First-principles data

Task: estimate the r2SCAN result for Si₂YZr₂ (P4/mbm).
Answer: unscreened Drude plasma frequency ħω_p 3.00 eV, minimum principal-axis bare plasma energy ħω_p,min 2.90 eV, ħω of the lowest plasmon 16.38 eV, solar absorptance at zero transmittance 48 %, visible transmittance T_vis at a film thickness of 10 nm 27 % and hyperbolic spectral bandwidth Δ(ħω) 0.00 eV

Q: What does r2SCAN give for BaIr2Si2 (Fddd)?
A: The total DOS at the Fermi energy calculated with SOC is 0.52 per eV per atom.

Q: What does r2SCAN give for SrCrTeO6 (P312)?
A: The minimum chromium–oxygen bond distance d_min is 1.92 angstrom, the minimum tellurium–oxygen bond distance d_min is 1.93 angstrom and the minimum strontium–oxygen bond distance d_min is 2.54 angstrom.

Q: What does r2SCAN give for Pd₅Sc₂Sn (Pbam)?
A: The plasma frequency is 2.98 eV, the √⟨v_F²⟩ is 3.06 ×10⁵ m/s, the ρλ is 18.2 ×10⁻¹⁶ Ω m², the minimum unscreened plasma frequency is 2.61 eV, the maximum plasma frequency is 3.41 eV and the product of resistivity and electron mean free path along the most favourable axis is 14.4 ×10⁻¹⁶ Ω m².

Task: estimate the r²SCAN+U result for AmO₈P₂V (C2/m).
Answer: effective mass of electrons at an angle of 2° to the crystallographic c axis 30 m_0 and m_n* at 2° to the bc-plane normal 35 m_0

Q: What does r2SCAN give for CCo₂W₄ (Fd3̄m)?
A: The Co-projected spin moment magnitude from a calculation with spin-orbit coupling is 0.95 μB and the total spin moment M_spin with spin–orbit coupling (SOC) is 1.76 μB per formula unit.

Q: What does r²SCAN+rVV10 give for CsPaRb₂S₄ (C2/m)?
A: The computed direct band gap with SOC is 1.74 eV.

Task: estimate the r2SCAN result for Ac₂FeN₃ (Immm).
Answer: V/N 16.4 A^3/atom

Task: estimate the r²SCAN shifted to the HSE06 gap + SOC result for BiRb₃Sc₂Se₆ (C2/m).
Answer: refractive index n (λ → ∞) 2.55, high-frequency dielectric constant ε_∞ 6.51, index of refraction n for 589 nm light 2.84, Δn(λ → ∞) 0.245, birefringence at 589 nm 0.392 and Abbe number (ν_d) 5.1

Q: What does r2SCAN give for Ni₂P₄Sr₃Zn₂ (P3̄m1)?
A: The number of electrons in occupied 3d states per Ni atom is 9.0, the centroid of the occupied Ni 3d PDOS (E_F = 0) is -1.45 eV, the number of electrons in occupied 3d states per Zn atom is 10, the centroid of the occupied Zn 3d PDOS (E_F = 0) is -7.20 eV, the number of electrons in occupied 3p states per P atom is 4.6 and the centroid of the occupied P 3p PDOS (E_F = 0) is -2.82 eV.

Task: estimate the r²SCAN+U+rVV10 shifted to the HSE06 gap result for Br₄LiTi (P2/m).
Answer: refractive index n (λ → ∞) 2.00, high-frequency dielectric constant ε_∞ 4.01, index of refraction n for 589 nm light 2.08, Δn(λ → ∞) 0.155, birefringence at 589 nm 0.199 and Abbe number (ν_d) 16

Task: estimate the r2SCAN result for C₂Sc₃Te₂Y (P3m1).
Answer: absorptive part of the interband relative permittivity at 0.5 eV 6.9, absorptive part of the interband relative permittivity at 0.75 eV 1.4, absorptive part of the interband relative permittivity at 1 eV 5.1, absorptive part of the interband relative permittivity at 1.25 eV 11, absorptive part of the interband relative permittivity at 1.5 eV 10 and absorptive part of the interband relative permittivity at 2 eV 12

Q: What does r2SCAN give for β-CoSn₃?
A: The Co-projected spin moment magnitude from a calculation with spin-orbit coupling is 1.02 μB.

Q: What does r2SCAN give for IrSSe₂Y₄ (Imma)?
A: The abs. cross section per particle volume (small sphere in water, 400–700 nm) is 12 μm²/μm³ and the abs. cross section per particle volume (small sphere in water, 700–1350 nm) is 17 μm²/μm³.

Task: estimate the r2SCAN result for Ag₂InSc₄Zn (R3̄m).
Answer: mean Bader charge on scandium atoms 1.49 e, mean Bader charge on silver atoms -1.52 e, mean Bader charge on zinc atoms -1.52 e and mean Bader charge on indium atoms -1.41 e

Task: estimate the r²SCAN+U result for CeLiO₂ (P2₁/c).
Answer: bandgap pressure coefficient α_P -38.9 meV/GPa, computed band gap volume deformation potential 4.13 eV, computed dE_g^dir/d ln V 4.53 eV, fractional change in magnetic moment per fractional change in volume 0.06 and modulus of hydrostatic compression 106 GPa

Q: What does r2SCAN give for SmNi2As2 (P4/nmm)?
A: The centroid of the occupied As 4p PDOS (E_F = 0) is -4.45 eV.

Task: estimate the r2SCAN result for Ni4Pd5Ag (P4/mmm).
Answer: theoretical density 10.7 g/cm^3

Q: What does HSE06 give for Cu2MgO4 (I41/a)?
A: The computed E_g is 2.12 eV.

Task: estimate the r2SCAN result for Ga₃LaPd₂ (P6/mmm).
Answer: La 5d PDOS at E_F (states/eV/La atom) 0.57, La 4f PDOS at E_F (states/eV/La atom) 0.079, Pd 4d PDOS at E_F (states/eV/Pd atom) 0.19, Ga 4s PDOS at E_F (states/eV/Ga atom) 0.029 and Ga 4p PDOS at E_F (states/eV/Ga atom) 0.34

Task: estimate the r2SCAN result for SbSnTi (Fddd).
Answer: mean Bader charge on titanium atoms 1.05 e, mean Bader charge on tin atoms -0.41 e and mean Bader charge on antimony atoms -0.64 e

Task: estimate the HSE06 result for O₄PdPu (P2₁/c).
Answer: computed E_g 1.80 eV

Q: What does r²SCAN+rVV10 give for O₈S₂Sb (P3̄m1)?
A: The Sb 5s PDOS at E_F (states/eV/Sb atom) is 0.79, the Sb 5p PDOS at E_F (states/eV/Sb atom) is 0.001, the S 3p PDOS at E_F (states/eV/S atom) is 0.025 and the O 2p PDOS at E_F (states/eV/O atom) is 0.096.

Q: What does r2SCAN give for Cl₂F₁₂Pb₇ (P6̄)?
A: The average electron effective mass is 1.70 m_0.

Task: estimate the r2SCAN result for C₄IrSc₃ (C2/m).
Answer: unscreened Drude plasma frequency ħω_p 2.14 eV, minimum principal-axis bare plasma energy ħω_p,min 1.33 eV, ħω of the lowest plasmon 14.03 eV, solar absorptance at zero transmittance 56 %, visible transmittance T_vis at a film thickness of 10 nm 31 % and hyperbolic spectral bandwidth Δ(ħω) 0.06 eV

Q: What does r²SCAN+rVV10 give for ordered LaTe₀.₂₅Se₀.₂₅S₀.₅ (P2/m)?
A: The real part of the dielectric function at 633 nm is -2.1 and the imaginary permittivity ε″ at 633 nm is 2.7.

Task: estimate the r2SCAN result for Ti2Nb (Pmmn).
Answer: g(E_F) 0.92 per eV per atom

Task: estimate the r2SCAN result for Ba2Ag2Au (Amm2).
Answer: optical reflectivity R at 450 nm 44 %, optical reflectivity R at 550 nm 53 %, optical reflectivity R at 633 nm 59 % and optical reflectivity R at 650 nm 59 %

Task: estimate the r2SCAN result for InLa₂Ni₄P₃ (P4̄m2).
Answer: E_form -0.87 eV atom⁻¹

Q: What does r2SCAN give for Cr2NiRu (I4/mmm)?
A: The magnetization M is 0.00 μB/atom.

Q: What does r2SCAN give for Al₄CaIr₂ (Pnma)?
A: The number of electrons in occupied 5d states per Ir atom is 8.3, the centroid of the occupied Ir 5d PDOS (E_F = 0) is -2.96 eV, the number of electrons in occupied 3p states per Al atom is 2.1 and the centroid of the occupied Al 3p PDOS (E_F = 0) is -3.48 eV.

Q: What does r2SCAN give for Sc4CCl5 (C2/m)?
A: The g(E_F) is 0.40 per eV per atom.